Calculated properties

monoclinic HfO₂, C_O–W_Hf, charge -1, spin 1/2, on the O site with 4 Hf at a mean 2.20 Å, about C1 symmetry, nucleus: Hf with 6 O at 2.06 to 2.24 Å and 1 C at 2.29 Å, 3.53 Å from the atom with the most spin by DD-PBE0 on HSE06 geometries (remark: hardly checked against measurements for such a metal; the isotropic part lacks core polarization) => isotropic hyperfine coupling constant of ¹⁷⁷Hf -8.34 MHz, ¹⁷⁷Hf anisotropic hyperfine parameter b (A∥ = a + 2b) -0.90 MHz